First-principles data

harmonic transition-state theory on r2SCAN+rVV10//rev-vdW-DF2 predicts that the step AlH₂(CH₃)* → AlH₂* + CH₃* on the (001) surface of η2-CuAl (b < c < a) with Al/Cu termination (remark: the same calculation in rev-vdW-DF2 missed its lab check on barriers) has a log10 of the forward rate constant in s⁻¹ (200 °C) of 3.8, a log10 of the forward rate constant in s⁻¹ (300 °C) of 5.2, a log10 of the forward rate constant in s⁻¹ (400 °C) of 6.2, a log10 of the backward rate constant in s⁻¹ (300 °C, per site at unit coverages) of 7.2 and a log10 of the reaction probability per collision from the gas (300 °C) of 0.0.

harmonic transition-state theory on RPBE//rev-vdW-DF2 gives the Langmuir–Hinshelwood step Ir(CH₂CHCH₂)(CO)₃* + H* → Ir(CO)₃* + CH₃CHCH₂* on the (211) surface of Ir precovered with 5.5 H per nm² (slab area 1.82 × 10⁻¹⁴ cm² per cell) (remark: an adsorbed state may be short-lived; it may split as it lands; only an estimate, as no saddle converged; may be too fast, as any rise to the separated fragments isn't counted) a log10 of the forward rate constant in s⁻¹ (200 °C, per site at unit coverages) of 5.1, a log10 of the forward rate constant in s⁻¹ (300 °C, per site at unit coverages) of 6.4 and a log10 of the forward rate constant in s⁻¹ (400 °C, per site at unit coverages) of 7.3.

harmonic transition-state theory on RPBE//rev-vdW-DF2 gives CH₃CH(CH₃)OH(ads) → CH₃C(CH₃)OH(ads) + H(ads) on Ru(0001) with 2.9 nm⁻² of preadsorbed trimethylenemethane (1.02 nm² cell, tmm: trimethylenemethane) (remark: may be too fast, as any rise to the separated fragments isn't counted; the reactant is unbound in this method, so this means little) a log10 of the forward rate constant in s⁻¹ (200 °C) of -20.1, a log10 of the forward rate constant in s⁻¹ (300 °C) of -14.8 and a log10 of the forward rate constant in s⁻¹ (400 °C) of -11.1.

harmonic transition-state theory on r2SCAN+rVV10//rev-vdW-DF2 gives the reaction Cu(hfac)2* → Cu(CF3C(O)CC(CF3)O)(hfac)* + H* on Al/Cu-terminated θ-CuAl2(101) (hfac: hexafluoroacetylacetonate) (remark: the same calculation in rev-vdW-DF2 missed its lab check on barriers; a bond is so stretched that an adsorbate may be little more than its pieces; the surface itself rearranges; the barrier may be far too high, as the path may not begin at the reactant's lowest pose; it probably has a faster way to split) a log10 of the forward rate constant in s⁻¹ (200 °C) of -3.8, a log10 of the forward rate constant in s⁻¹ (300 °C) of -1.0 and a log10 of the forward rate constant in s⁻¹ (400 °C) of 1.1.

harmonic transition-state theory on RPBE//rev-vdW-DF2 predicts that the splitting of surface-bound SiH₃Br into surface-bound SiH₃ and one bromine adatom on the molybdenum/silicon-terminated (110) face of tetragonal MoSi₂ (remark: it probably has a faster way to split) has a log10 of the forward rate constant in s⁻¹ (200 °C) of 11.4, a log10 of the forward rate constant in s⁻¹ (300 °C) of 11.6, a log10 of the forward rate constant in s⁻¹ (400 °C) of 11.8, a log10 of the backward rate constant in s⁻¹ (300 °C, per site at unit coverages) of 9.9 and a log10 of the reaction probability per collision from the gas (300 °C) of 0.0.

harmonic transition-state theory on r2SCAN+rVV10//rev-vdW-DF2 gives the reaction NiCp(NO)* + H* → Ni(NO)* + CpH* on Si-terminated NiSi2(111) precovered with 7.8 H per nm² (slab area 1.15 × 10⁻¹⁴ cm² per cell) (remark: the same calculation in rev-vdW-DF2 missed its lab check on clean surfaces' barriers; the layer rearranges into a higher form than its reference, and a lower one may exist; the surface itself rearranges; DFT didn't follow the whole path; may be too fast, as any rise to the separated fragments isn't counted) a log10 of the forward rate constant in s⁻¹ (200 °C, per site at unit coverages) of 0.9, a log10 of the forward rate constant in s⁻¹ (300 °C, per site at unit coverages) of 3.0 and a log10 of the forward rate constant in s⁻¹ (400 °C, per site at unit coverages) of 4.4.

harmonic transition-state theory on rev-vdW-DF2 gives the reaction Mo(CH2CHCH2)Cp(CO)2* → Mo(CH2CHCH2)(CO)2* + (Cp)* on Mo(110) precovered with 1.1 (Cp) per nm² (1.75 nm² cell) (remark: this method missed its lab check on clean surfaces' barriers; it may split as it lands; the saddle has no imaginary mode on a rigid slab; a lower path may have been missed; DFT didn't follow the whole path; may be too fast, as any rise to the separated fragments isn't counted) a log10 of the forward rate constant in s⁻¹ (200 °C) of -6.9, a log10 of the forward rate constant in s⁻¹ (300 °C) of -3.4 and a log10 of the forward rate constant in s⁻¹ (400 °C) of -1.0.

harmonic transition-state theory on RPBE//rev-vdW-DF2 predicts that the reaction Zr(CH3)2Cp2* + H* → Zr(CH3)Cp2* + CH4* on Al-terminated D023-ZrAl3(110) (remark: the barrier may be far too high, as the path may not begin at the reactant's lowest pose) has a log10 of the forward rate constant in s⁻¹ (200 °C, per site at unit coverages) of 0.3, a log10 of the forward rate constant in s⁻¹ (300 °C, per site at unit coverages) of 2.4, a log10 of the forward rate constant in s⁻¹ (400 °C, per site at unit coverages) of 3.9 and a log10 of the backward rate constant in s⁻¹ (300 °C, per site at unit coverages) of -6.3.

harmonic transition-state theory on RPBE//rev-vdW-DF2 gives the Hf(NH₃)F* fragmentation step giving HfF* + NH₃* on a HfN(100) slab with an Hf/N mixed termination a log10 of the forward rate constant in s⁻¹ (200 °C) of 3.1, a log10 of the forward rate constant in s⁻¹ (300 °C) of 4.8, a log10 of the forward rate constant in s⁻¹ (400 °C) of 6.1 and a log10 of the backward rate constant in s⁻¹ (300 °C, per site at unit coverages) of 3.6.

harmonic transition-state theory on optB88-vdW//rev-vdW-DF2 predicts that the N(CH₃)₂ elimination step Al(N(CH₃)₂)(EtCp)* ⟶ Al(EtCp)* + N(CH₃)₂* on a RuAl(110) slab with mixed Al/Ru termination (remark: the same calculation in rev-vdW-DF2 missed its lab check on barriers; an adsorbate's ring lies on the surface, and has nearly left its metal) has a log10 of the forward rate constant in s⁻¹ (200 °C) of 4.5, a log10 of the forward rate constant in s⁻¹ (300 °C) of 6.1 and a log10 of the forward rate constant in s⁻¹ (400 °C) of 7.3.

harmonic transition-state theory on RPBE//rev-vdW-DF2 predicts that the dissociation of adsorbed IrF₆ into adsorbed IrF₅ and F on C₂H₅-precovered Al/Ir-terminated IrAl(110) (3.9 C₂H₅/nm²) (slab area 1.02 × 10⁻¹⁴ cm² per cell) (remark: may be too fast, as any rise to the separated fragments isn't counted) has a log10 of the forward rate constant in s⁻¹ (200 °C) of 12.4, a log10 of the forward rate constant in s⁻¹ (300 °C) of 12.4, a log10 of the forward rate constant in s⁻¹ (400 °C) of 12.5 and a log10 of the reaction probability per collision from the gas (300 °C, if the layer doesn't block it) of 0.0.

harmonic transition-state theory on RPBE//rev-vdW-DF2 gives the reaction ScI3* + SiCl3* → ScI2* + SiCl3I* on Sc/Si-terminated ScSi(010) (axes c < a < b) (remark: close to its periodic image, so may depend on the cell's size; only an estimate, as no saddle converged; a reactant or product has no intact minimum; further bonds break past the saddle) a log10 of the forward rate constant in s⁻¹ (200 °C, per site at unit coverages) of 0.7, a log10 of the forward rate constant in s⁻¹ (300 °C, per site at unit coverages) of 2.8 and a log10 of the forward rate constant in s⁻¹ (400 °C, per site at unit coverages) of 4.2.

harmonic transition-state theory on r2SCAN+rVV10//rev-vdW-DF2 predicts that the elementary step Co(CH₂CHCH₂)(CO)₃* → Co(CH₂CHCH)(CO)₃* + H* on the Si termination of CoSi₂(111) at 8.1 nm⁻² Cl precoverage (slab area 1.49 × 10⁻¹⁴ cm² per cell) (remark: the same calculation in rev-vdW-DF2 missed its lab check on clean surfaces' barriers; the surface itself rearranges; the barrier may be too high, as the path starts above the reactants' lowest state; the layer rearranges into a higher form than its reference, and a lower one may exist; may be too fast, as any rise to the separated fragments isn't counted) has a log10 of the forward rate constant in s⁻¹ (200 °C) of -9.8, a log10 of the forward rate constant in s⁻¹ (300 °C) of -5.9 and a log10 of the forward rate constant in s⁻¹ (400 °C) of -3.2.

harmonic transition-state theory on r2SCAN+rVV10//rev-vdW-DF2 predicts that the reaction Rh(acac)(cod)* → Rh(cyclo[CCH2CH2CHCHCH2CH2CH])(acac)* + H* on Rh(100) (acac: acetylacetonate, cod: 1,5-cyclooctadiene) (remark: the same calculation in rev-vdW-DF2 missed its lab check on barriers) has a log10 of the forward rate constant in s⁻¹ (200 °C) of 13.0, a log10 of the forward rate constant in s⁻¹ (300 °C) of 12.9, a log10 of the forward rate constant in s⁻¹ (400 °C) of 12.9, a log10 of the backward rate constant in s⁻¹ (300 °C, per site at unit coverages) of 4.9 and a log10 of the reaction probability per collision from the gas (300 °C) of 0.0.

harmonic transition-state theory on rev-vdW-DF2 predicts that the reaction Ir(CH₂CHCH₂)* → Ir* + CH₂CHCH₂* on Si-terminated IrSi(011) (axes b < a < c) precovered with 15.3 Si per nm² (slab area 1.57 × 10⁻¹⁴ cm² per cell) (remark: this method missed its lab check on clean surfaces' barriers; the surface itself rearranges; an adsorbed state may be short-lived; the layer is metastable; no saddle was found on the path) has a log10 of the forward rate constant in s⁻¹ (200 °C) of 8.1, a log10 of the forward rate constant in s⁻¹ (300 °C) of 9.3, a log10 of the forward rate constant in s⁻¹ (400 °C) of 9.9 and a log10 of the backward rate constant in s⁻¹ (300 °C, per site at unit coverages) of 13.0.

harmonic transition-state theory on optB88-vdW//rev-vdW-DF2 predicts that the elementary step SiH₂I₂* → SiHI₂* + H* on the Si termination of NbSi₂(101̄2) at 5.2 nm⁻² I precoverage (slab area 1.53 × 10⁻¹⁴ cm² per cell) (remark: the same calculation in rev-vdW-DF2 missed its lab check on clean surfaces' barriers; the surface itself rearranges) has a log10 of the forward rate constant in s⁻¹ (200 °C) of 4.7, a log10 of the forward rate constant in s⁻¹ (300 °C) of 6.0, a log10 of the forward rate constant in s⁻¹ (400 °C) of 6.9 and a log10 of the backward rate constant in s⁻¹ (300 °C, per site at unit coverages) of 4.7.

harmonic transition-state theory on optB88-vdW//rev-vdW-DF2 gives the reaction NH3* + I* → NH2* + HI* on W(110) (remark: the same calculation in rev-vdW-DF2 missed its lab check on barriers; a lower path, on which other bonds change too, may exist) a log10 of the forward rate constant in s⁻¹ (200 °C, per site at unit coverages) of -7.7, a log10 of the forward rate constant in s⁻¹ (300 °C, per site at unit coverages) of -4.2, a log10 of the forward rate constant in s⁻¹ (400 °C, per site at unit coverages) of -1.6 and a log10 of the backward rate constant in s⁻¹ (300 °C, per site at unit coverages) of 8.5.

harmonic transition-state theory on r2SCAN+rVV10//rev-vdW-DF2 predicts that the reaction AlCpI* → Al(Cp)* + I* on Al-terminated NiAl(100) (remark: the same calculation in rev-vdW-DF2 missed its lab check on barriers; an adsorbate's ring lies on the surface, and has nearly left its metal) has a log10 of the forward rate constant in s⁻¹ (200 °C) of 10.7, a log10 of the forward rate constant in s⁻¹ (300 °C) of 11.0, a log10 of the forward rate constant in s⁻¹ (400 °C) of 11.3 and a log10 of the backward rate constant in s⁻¹ (300 °C, per site at unit coverages) of 8.7.

harmonic transition-state theory on r2SCAN+rVV10//rev-vdW-DF2 predicts that the reaction Si2Cl6* → 2 SiCl3* on Si-terminated C54-TiSi2(111) precovered with 5.1 I per nm² (slab area 1.36 × 10⁻¹⁴ cm² per cell) (remark: the same calculation in rev-vdW-DF2 missed its lab check on clean surfaces' barriers; the surface itself rearranges; the barrier may be too low, as DFT didn't follow the whole path; may be too fast, as any rise to the separated fragments isn't counted) has a log10 of the forward rate constant in s⁻¹ (200 °C) of -14.2, a log10 of the forward rate constant in s⁻¹ (300 °C) of -9.5, a log10 of the forward rate constant in s⁻¹ (400 °C) of -6.1 and a log10 of the reaction probability per collision from the gas (300 °C, if the layer doesn't block it) of -22.3.

harmonic transition-state theory on r2SCAN+rVV10//rev-vdW-DF2 gives AlH₂(N(CH₃)₃)(a) → AlH(N(CH₃)₃)(a) + H(a) on platinum(111) (remark: the same calculation in rev-vdW-DF2 missed its lab check on barriers; a pose with a barely broken bond is lower; the path may rise further; only an estimate, as no saddle converged) a log10 of the forward rate constant in s⁻¹ (200 °C) of 10.7, a log10 of the forward rate constant in s⁻¹ (300 °C) of 11.0, a log10 of the forward rate constant in s⁻¹ (400 °C) of 11.2 and a log10 of the backward rate constant in s⁻¹ (300 °C, per site at unit coverages) of -21.3.

harmonic transition-state theory on rev-vdW-DF2 gives the reaction Al(CH3)Cl* → Al(CH3)* + Cl* on Ni(111) (remark: this method missed its lab check on barriers; the saddle is mainly another motion than the bond's breaking) a log10 of the forward rate constant in s⁻¹ (200 °C) of 11.6, a log10 of the forward rate constant in s⁻¹ (300 °C) of 11.7, a log10 of the forward rate constant in s⁻¹ (400 °C) of 11.8 and a log10 of the backward rate constant in s⁻¹ (300 °C, per site at unit coverages) of 10.1.

harmonic transition-state theory on RPBE//rev-vdW-DF2 predicts that CHCCHCC(ad) → CCCHCC(ad) + H(ad) on Al/Co-terminated CoAl(110) precovered with 3.3 × 10¹⁴ I atoms/cm² (slab area 0.91 × 10⁻¹⁴ cm² per cell) (remark: the barrier may be too high, as the path starts above the reactants' lowest state) has a log10 of the forward rate constant in s⁻¹ (200 °C) of 1.4, a log10 of the forward rate constant in s⁻¹ (300 °C) of 3.5, a log10 of the forward rate constant in s⁻¹ (400 °C) of 5.0 and a log10 of the backward rate constant in s⁻¹ (300 °C, per site at unit coverages) of 4.1.

harmonic transition-state theory on optB88-vdW//rev-vdW-DF2 gives the reaction Al(CH3CH(CH2)CH3)2* + TiI4* → Al(CH3CH(CH2)CH3)2I* + TiI3* on Al-terminated Al3Ti(110) (remark: the same calculation in rev-vdW-DF2 missed its lab check on barriers) a log10 of the forward rate constant in s⁻¹ (200 °C, per site at unit coverages) of 5.7, a log10 of the forward rate constant in s⁻¹ (300 °C, per site at unit coverages) of 6.8, a log10 of the forward rate constant in s⁻¹ (400 °C, per site at unit coverages) of 7.6 and a log10 of the backward rate constant in s⁻¹ (300 °C, per site at unit coverages) of 7.9.

harmonic transition-state theory on RPBE//rev-vdW-DF2 predicts that the reaction Hf(CH2)(CH3)Cp2* → Hf(CH3)Cp2* + CH2* on Si-terminated HfSi(210) (axes b < c < a) has a log10 of the forward rate constant in s⁻¹ (200 °C) of 3.7, a log10 of the forward rate constant in s⁻¹ (300 °C) of 5.3, a log10 of the forward rate constant in s⁻¹ (400 °C) of 6.5 and a log10 of the backward rate constant in s⁻¹ (300 °C, per site at unit coverages) of 5.9.